Calculations on beta-thorium diarsenide with PET-OMat-S (machine-learned potential) yield a G_H of 37.01 GPa, a Hill Young's modulus E_H of 97.66 GPa, a C11 of 155.1 GPa, a C12 of 71.31 GPa, a C13 of 63.80 GPa and a C33 of 114.1 GPa.
Calculations on HfTi2N2O [I4mm] with MACE-MPA-0 (machine-learned potential) yield a G_H of 100.5 GPa, a Hill Young's modulus E_H of 266.1 GPa, a C11 of 421.2 GPa, a C12 of 185.1 GPa, a C13 of 182.2 GPa and a C33 of 337.4 GPa.